First-principles data

Crystal & Space group & Case & Method & Remark & Result & expt. \\
\hline
TiSSe & P3m1 & sheet, 5 layers & PBE+D3(BJ) & doubtful & E_vac − E_F 5.4 eV & - \\
anatase-type SnO2 & I41/amd & Ti substituting for Sn, 1 in 10 & HSE06 & - & calculated max. energy gap near E_F 3.865 eV; calculated HOMO-LUMO gap 3.865 eV & undoped SnO2 (rutile, P42/mnm): band gap = 3.6 eV (direct, low temperature) \\
BiSbSe2Te & C2/m & free-standing 2D crystal, 2-layer slab & PBE+D3(BJ) & - & average nearest-neighbor distance ⟨d_NN⟩ 2.882 Å; distance between the outermost atomic planes 16.91 Å; average layer spacing d_avg 9.652 Å & - \\
(0 1 0)-oriented Fe3Co surface & Cmmm & 8.1 Å thick & PBE & - & magnetic moment 2.4 μB/atom & - \\
CaSiGe & R3m & (11-20) surface, 11.7 Å film & LDA & - & electronic DOS in a window of about ±0.2 eV centered on the Fermi energy 0.277 states/eV per atom & - \\
B2 RuAl & Pm-3m & neutral aluminum monovacancy (VAl), 32-atom supercell, Al-rich conditions & PBEsol & - & defect formation energy 4.6 eV & - \\
(1 0 1)-oriented Gd2O2Se surface & I4/mmm & 10.9 Å thick & PBEsol & - & γ_surf 0.9 J m⁻² & - \\
GeSiP2 & - & Se substituting for P (site 5 of 6) in a sheet, 5.56% Se & PBE & doubtful & E_vac − E_F 4.1 eV & - \\
Cs2SnBr2I4 & Imm2 & - & PBE & - & ΔH_f -1.1 eV/atom & - \\
KCaCO3F & P-6m2 & neutral oxygen monovacancy (VO), 28-site supercell, all Δμ = 0 relative to the elemental phases & PBE & - & defect formation energy 4.6 eV & - \\
ordered Sn0.125Ge0.875 & Amm2 & neutral tin monovacancy (VSn), 32-atom simulation cell & r2SCAN & - & average outward breathing displacement of the defect's nearest neighbours -0.336 Å; maximum atomic displacement in the host lattice 0.571 Å & - \\
CoAl5 & P2/m & neutral Al vacancy (next to 8 Al and 4 Co), under +2% of biaxial strain in the (001) plane ({111} on the underlying cubic axes), 24-atom cell & PBE & - & electronic DOS in a window of about ±0.4 eV centered on the Fermi energy 0.469 states/eV per atom & - \\
HfNi4As2 & - & (001)-cut slab, ca. 8 Å thick, in the ordered crystal's own setting, outermost Ni sites occupied by Fe & revPBE & - & electronic DOS in a window of about ±0.2 eV centered on the Fermi energy 0.940 states/eV per atom; spin polarization near the Fermi level -61.56 %; largest on-site spin moment 2.688 μB & - \\
(11-20)-oriented InScO3 surface & R3c & 8.2 Å thick & HSE06 & - & calculated electronic band gap 3.3 eV & - \\
MoSi3C4 & P3m1 & - & LDA & doubtful: the average over energy may be far from the value at the Fermi level itself, and can even change the other way & electronic DOS in a window of about ±0.4 eV centered on the Fermi energy 0.308 states/eV per atom & - \\
otavite (CdCO3) & - & substitutional boron impurity at the carbon site (BC), 25% B-doped & r2SCAN & doubtful & net μ_spin per cell 0.999 μB & - \\
(0 1 0)-oriented VW3 surface & Cmmm & 4.4 Å thick & PBEsol & - & γ_surf 3.4 J m⁻² & - \\
(10-10)-oriented V3CN2 surface & P-3m1 & 5.1 Å thick & LDA & doubtful: it includes the strain energy of another functional's geometry & γ_surf 2.7 J m⁻² & - \\
Ge2SiC & P3m1 & - & r2SCAN & doubtful: it includes the strain energy of another functional's geometry & ΔH_f 0.4 eV/atom & - \\
Hg2As3I & C2/c & - & PET-OMat-S (machine-learned potential) & without LO-TO splitting & maximum zone-center phonon frequency (no LO-TO splitting) 236 cm^-1 & - \\
RuCo2NiSi8 & P2/m & - & PET-OMat-S (machine-learned potential) & - & volume per atom 14 Å³ per atom & - \\
(1 0 0)-oriented LaPd2Ge2 surface & I4/mmm & 6.5 Å thick & r2SCAN & - & γ_surf 1.3 J m⁻² & - \\
AlIn5TeSe3S2 & - & free-standing 2D crystal & PBEsol & doubtful & valence band maximum below the vacuum level 5.8 eV & - \\
AlGaMgO4 & R3m & - & PBEsol & - & calculated minimum direct band gap 2.928 eV & - \\